Q: What does PBE give for Cr2CO (P-6m2) (remark: doubtful)?
A: The ΔHf is -0.63 eV per atom.

Task: estimate the SevenNet-l3i5 (machine-learned potential) result for In1 O3 Sc1 (R32, no. 155).
Answer: ΔHf -2.53 eV per atom

Task: estimate the LDA result for zinc-blende GaN.
Answer: ΔHf -0.81 eV per atom
When GaN (P63mc) is measured, the formation enthalpy is -37.7 kcal/mol (N2 equilibrium pressure).

Task: estimate the PBEsol result for C2 N1 Nb3 Ta3 (P3, no. 143).
Answer: ΔHf -0.77 eV per atom

Q: What does PET-OMat-S (machine-learned potential) give for Mo3Co3SnGeSi2 (Pm)?
A: The ΔHf is -0.11 eV per atom.

Task: estimate the PBE result for V2CoNi3Sn2 (Pn-3m).
Answer: ΔHf -0.07 eV per atom

Q: What does optB88-vdW give for a nanosheet of In3 S1 Se2 (Cm, no. 8) (layer count 1) (remark: doubtful: it includes the strain energy of another functional's geometry)?
A: The ΔHf is -0.51 eV per atom.

Q: What does PET-MAD-S 1.6 (machine-learned potential) give for Cd1 S3 Te2 Zn4 (R3m, no. 160)?
A: The ΔHf is -0.76 eV per atom.